crystal, space group, case, functional, remark, result
IrH(PF3)4* dissociation into IrH(PF3)3* and PF3* on P-precovered Ir(111) (5.0 P/nm²), -, slab cell with a surface area of 1.61 nm², harmonic transition-state theory on RPBE//rev-vdW-DF2, "the reactant is unbound in this method, so this means little", log10 of the forward rate constant in s⁻¹ (200 °C) -2.4; log10 of the forward rate constant in s⁻¹ (300 °C) 0.3; log10 of the forward rate constant in s⁻¹ (400 °C) 2.2
low-density SiO2 glass, -, "one NO molecule, static, min.-energy site, 1 cell, d(center–nearest atom) = 3.03 Å in pristine glass, min. contact d(N···O) = 2.90 Å", r²SCAN+rVV10, the glass is a bond-switching model; the search can miss sites where the gas takes an electron or reacts, Bader charge of the molecule -0.01 e; share of the free molecule's spin that stays on it 0.99; bond length in the molecule 1.165 Å; largest displacement of an atom of the glass 0.06 Å; strain energy of the glass 0.00 eV
"ZrO2 (polar orthorhombic, No. 29) doped with Ge and Sn on 3.12% and 3.12% of the cation sites respectively", -, "zero pressure, single Zr30GeSnO64 SQS realization, uniform (no nucleation or domain walls) switching through the tetragonal phase", r2SCAN, the same calculation in r2SCAN+rVV10 missed its lab check; real films switch at far lower fields, intrinsic coercive field from the path's steepest slope (forward) 6.9 MV/cm; intrinsic coercive field from the path's steepest slope (backward) 7.5 MV/cm
h-boron nitride, P6_3/mmc, "Be–Be complex (Be_B–Be_B), at the measured lattice, charge -1, spin 1/2, about C2 symmetry, nucleus: B with 3 N at 1.41 to 1.47 Å, 3.86 Å from the atom with the most spin, mean of 2 alike", HSE06, in a test radical the isotropic part was over 25% off the all-electron value, principal ¹¹B hyperfine value (smallest in size) 1.10 MHz; principal ¹¹B hyperfine value (middle in size) 1.54 MHz; principal ¹¹B hyperfine value (largest in size) 4.35 MHz; core-polarization part of the isotropic ¹¹B hyperfine coupling -0.20 MHz
monoclinic ZrO2, P21/c, "Al on Zr's site next to Cl on O's site, charge -1, spin 1/2, on the O site with 3 Zr at a mean 2.09 Å, about C1 symmetry", PBEsol on HSE06 geometries, -, net spin on all the Al atoms 0.00 electrons; net spin on all the Cl atoms 0.01 electrons; net spin on all the O atoms 0.31 electrons; net spin on all the Zr atoms 0.68 electrons
elementary step Ru(acac)2(CO)2* → Ru(acac)2(CO)* + CO* on Ru(0001) with 13.2 Al nm⁻² preadsorbed, -, "1.59 nm² cell, acac: acetylacetonate", r²SCAN+rVV10//rev-vdW-DF2, "the same calculation in rev-vdW-DF2 missed its lab check on clean surfaces' barriers; the barrier may be far too high, as the path may not begin at the reactant's lowest pose; the surface itself rearranges; the search may have missed a lower arrangement of the layer; it binds differently on the clean surface", "energy of the transition state less that on the clean surface, both relative to the gas 1.10 eV"
protonolysis reaction SiH(CH3)2(OCH3)(g) + CH3OH(g) → SiH(CH3)(OCH3)2(g) + CH4(g), -, -, transition-state theory with Eckart tunneling on r²SCAN-D4//ωB97X-D3(BJ), the same calculation in ωB97M-V missed its lab check on rates, "log10 of the rate constant in cm³ molecule⁻¹ s⁻¹ (100 °C, high-pressure limit) -35.0; log10 of the rate constant in cm³ molecule⁻¹ s⁻¹ (200 °C, high-pressure limit) -30.8; log10 of the rate constant in cm³ molecule⁻¹ s⁻¹ (300 °C, high-pressure limit) -28.0; log10 of the rate constant in cm³ molecule⁻¹ s⁻¹ (400 °C, high-pressure limit) -26.0"
"amorphous multicomponent oxide with In, Ga and Zn cations in a mole ratio of 4:1:1", -, "O atom (bonded to 3 In and 1 Ga; to 2 In and 1 Ga without the defect; 3.50 Å from the defect) at an O vacancy (charge 0; the missing O was bonded to 4 In; nearest metals In at 1.8 Å, In at 2.1 Å, In at 2.2 Å, In at 2.8 Å and In at 3.5 Å)", r2SCAN, not checked against measurements; a learned potential made the glass; includes a lasting rearrangement of the glass; with the core hole its sign may differ, initial-state O 1s binding-energy shift (relative to its element's mean in the defect-free film) -0.24 eV; initial-state O 1s binding-energy shift (relative to the same atom without the defect) -0.03 eV
hydroxylated monoclinic HfO2(-111) surface bearing 2.3 terminal OH and 2.3 bridging OH per nm², -, "reaction OH* + MeOH → OMe* + H2O (surface group's replacement), A_cell = 1.31 nm²", rev-vdW-DF2//r²SCAN+rVV10, not checked against measurements, "adsorption energy before reaction (negative if bound) -1.32 eV; reaction energy (from the separated reactants to the separated products) -0.02 eV; reaction energy (from the separated reactants to the adsorbed products, before desorption) -1.02 eV; desorption energy of the gaseous product 0.99 eV"
second transition state in the aqueous cleavage of the Si-H bond of Si(OSiH3)(SiH3)2-H (a cluster model of silicon's native oxide) by NH2O⁻, -, "3 further explicit waters, etchant at 1 mol/L, associative path; at this point: Si-H breaks and H transfer", ωB97M-V/SMD//B3LYP-D4, -, Si-H Wiberg bond order (bond to the leaving group) 0.11; intrinsic atomic orbital charge on the central Si 1.00 e; intrinsic atomic orbital charge on the leaving H -0.28 e
"2H-WS2:Sb (P63/mmc, [Sb] = 7.7×10²⁰ cm⁻³, 2.08% of S sites)", -, "bulk layered material, neutral dopants in a periodic supercell, r2SCAN+rVV10 lattice constants of the pristine host", r²SCAN on r²SCAN+rVV10 geometries, not checked against measurements, change from spin-orbit coupling in the Fermi level's depth in the band (undoped host with as many holes in rigid bands) -0.001 eV
reaction NiCp2* → Ni(Cp)* + (Cp)* on Ni/Si-terminated NiSi(111) precovered with 3.9 I per nm², -, slab cell with a surface area of 1.54 nm², r²SCAN+rVV10//rev-vdW-DF2, "the same calculation in rev-vdW-DF2 missed its lab check on clean surfaces' barriers; the layer rearranges into a higher form than its reference, and a lower one may exist; any barrier to entering the layer is left out; DFT didn't follow the whole path", energy of the transition state relative to the gas-phase reactant 0.08 eV